Simulation summary

- gaseous BHMe, name: hydrido(methyl)boron: ωB97X-D3(BJ) distance from central B to ligand H 1.198 Å, distance between the boron and carbon atoms 1.546 Å, θ(C–B–H) 128 degrees
- gaseous BHBr, name: bromohydridoboron: ωB97X-D3(BJ) distance between the boron and hydrogen atoms 1.193 Å, distance between the boron and bromine atoms 1.870 Å, θ(Br–B–H) 124 degrees
- an intermediate of the gas-phase addition RuO4 + BH3 → RuH(O)3(BH2O), singlet, with both the old and the new bonds: ωB97X-V interatomic distance R(B-H) for the bond cleaved during the reaction 1.33 Å, MBO of the B–H bond that breaks in the reaction 0.51, Ru–H separation for the bond created by the reaction 1.89 Å, Mayer bond order (MBO) of the Ru–H bond created during the reaction 0.37, B–O separation for the bond created by the reaction 1.49 Å, Mayer bond order (MBO) of the B–O bond created during the reaction 0.77
- gas-phase ligand-exchange reaction RhCl₃ + BH₃ → RhHCl₂ + BH₂Cl: ωB97X-D3(BJ) reacting B-H bond distance in reactant 2 1.20 Å, B–H Mayer bond order in the second reactant (reacting bond) 0.98, Hirshfeld charge of the boron atom in the second reactant 0.18 e
- gaseous BH2Br: PBE0-D3(BJ) B-H bond distance, center to ligand 1.188 Å, B-Br bond distance, center to ligand 1.889 Å, partial charge on the central B from IAO population analysis -0.08 e, atoms-in-molecules (AIM) charge of the central B atom 1.85 e
- gaseous BH2N(CH3)2: PBE0-D3(BJ) B-H internuclear distance 1.20 Å, B-N internuclear distance 1.38 Å, C-N internuclear distance 1.45 Å, C-H internuclear distance 1.09 Å
- gaseous BH2(OtBu), name: (tert-butoxy)borane: ωB97X-D3(BJ) distance from central B to ligand H 1.201 Å, distance between the boron and oxygen atoms 1.343 Å, θ(H–B–H) 121 degrees, min ∠H-B-O 116 degrees, θ_max(H–B–O) 122 degrees
- intermediate structure along the reaction coordinate for gas-phase BH₃ addition to RuOF₄ yielding RuH(BH₂O)F₄, singlet, both breaking and forming bonds present: ωB97X-D3(BJ) (remark: spin-contaminated) interatomic distance R(B-H) for the bond cleaved during the reaction 1.62 Å, MBO of the B–H bond that breaks in the reaction 0.25, Ru–H separation for the bond created by the reaction 1.64 Å, Mayer bond order (MBO) of the Ru–H bond created during the reaction 0.65, B–O separation for the bond created by the reaction 1.42 Å, Mayer bond order (MBO) of the B–O bond created during the reaction 0.91
- gaseous BH3(OH2): PBE0-D3(BJ) B-H bond distance, center to ligand 1.209 Å, B-O bond distance, center to ligand 1.691 Å, partial charge on the central B from IAO population analysis -0.30 e, atoms-in-molecules (AIM) charge of the central B atom 1.88 e
- intermediate structure along the reaction coordinate for gas-phase BH₃ addition to MoOCl₄ yielding MoH(BH₂O)Cl₄, singlet, both breaking and forming bonds present: ωB97X-D3(BJ) interatomic distance R(B-H) for the bond cleaved during the reaction 1.33 Å, MBO of the B–H bond that breaks in the reaction 0.55, Mo–H separation for the bond created by the reaction 1.90 Å, Mayer bond order (MBO) of the Mo–H bond created during the reaction 0.40, B–O separation for the bond created by the reaction 1.51 Å, Mayer bond order (MBO) of the B–O bond created during the reaction 0.68
- gaseous BH(OtBu)⁻, singlet, anion of: (tert-butoxo)hydridoboron: ωB97X-D3(BJ) distance from central B to ligand H 1.251 Å, distance between the boron and oxygen atoms 1.411 Å, θ(H–B–O) 102 degrees
- gaseous BHEt2, name: diethylborane: ωB97X-D3(BJ) distance from central B to ligand H 1.209 Å, distance from central B to ligand C 1.570 Å, θ(C–B–C) 123 degrees, min ∠C-B-H 117 degrees, θ_max(C–B–H) 120 degrees
- gaseous BH3(AsH3), name: (arsine)trihydridoboron: ωB97X-D3(BJ) distance from central B to ligand H 1.208 Å, distance between the boron and arsenic atoms 2.059 Å, θ(As–B–H) 103 degrees, θ(H–B–H) 115 degrees
- gaseous [BH2(OtBu)]2: PBE0-D3(BJ) B-H bond distance, center to ligand 1.205 Å, B-O bond distance, center to ligand 1.535 Å, partial charge on the central B from IAO population analysis 0.06 e, atoms-in-molecules (AIM) charge of the central B atom 2.06 e, M···M distance (M = central atom) 2.203 Å
- gaseous BH2F⁺, doublet, cation of: fluoroborane: ωB97X-D3(BJ) distance from central B to ligand H 1.285 Å, distance between the boron and fluorine atoms 1.241 Å, min ∠F-B-H 135 degrees, θ_max(F–B–H) 136 degrees, θ(H–B–H) 89 degrees
- gaseous BH2(NiPr2): PBE0-D3(BJ) B-H bond distance, center to ligand 1.197 Å, B-N bond distance, center to ligand 1.384 Å, partial charge on the central B from IAO population analysis -0.06 e, atoms-in-molecules (AIM) charge of the central B atom 1.97 e
- gaseous BH(NEtMe)⁺, singlet, cation of: (ethylmethylamido)hydridoboron: ωB97X-D3(BJ) distance from central B to ligand H 1.175 Å, distance between the boron and nitrogen atoms 1.310 Å, θ(H–B–N) 178 degrees
- gaseous BH2: PBE0-D3(BJ) B-H bond distance, center to ligand 1.191 Å, partial charge on the central B from IAO population analysis -0.07 e, atoms-in-molecules (AIM) charge of the central B atom 1.27 e
- intermediate structure along the reaction coordinate for gas-phase BH₃ addition to WOCl₄ yielding WH(BH₂O)Cl₄, singlet, both breaking and forming bonds present: ωB97X-D3(BJ) interatomic distance R(B-H) for the bond cleaved during the reaction 1.34 Å, MBO of the B–H bond that breaks in the reaction 0.48, W–H separation for the bond created by the reaction 1.90 Å, Mayer bond order (MBO) of the W–H bond created during the reaction 0.45, B–O separation for the bond created by the reaction 1.52 Å, Mayer bond order (MBO) of the B–O bond created during the reaction 0.66
- gaseous BH2(NEtMe)⁺, doublet, cation of: (ethylmethylamino)borane: ωB97X-D3(BJ) distance from central B to ligand H 1.190 Å, distance between the boron and nitrogen atoms 1.481 Å, θ(H–B–H) 126 degrees, θ(H–B–N) 117 degrees
- intermediate structure along the reaction coordinate for gas-phase BH₃ addition to OsO₄ yielding OsH(O)₃(BH₂O), singlet, both breaking and forming bonds present: ωB97X-D3(BJ) interatomic distance R(B-H) for the bond cleaved during the reaction 1.30 Å, MBO of the B–H bond that breaks in the reaction 0.64, Os–H separation for the bond created by the reaction 1.96 Å, Mayer bond order (MBO) of the Os–H bond created during the reaction 0.28, B–O separation for the bond created by the reaction 1.54 Å, Mayer bond order (MBO) of the B–O bond created during the reaction 0.68
- gaseous BHCl2⁻, doublet, anion of: dichloroborane: ωB97X-D3(BJ) distance between the boron and hydrogen atoms 1.204 Å, distance from central B to ligand Cl 1.867 Å, θ(Cl–B–Cl) 112 degrees, θ(Cl–B–H) 113 degrees
- gaseous BH2(SiH3)⁻, doublet, anion of: (silyl)borane: ωB97X-D3(BJ) distance from central B to ligand H 1.212 Å, distance between the boron and silicon atoms 1.964 Å, θ(H–B–H) 119 degrees, min ∠H-B-Si 120 degrees, θ_max(H–B–Si) 121 degrees